crystal, space group, case, method, γ_avg [J m⁻²], "average of the principal surface stresses (mean of both faces, tension positive) [N/m]"
V4CP2, P-62m, "(10-10) surface, ending in V2CP2 over V and, on the other side, ending in V over V and V", r²SCAN, 2.23, 2.3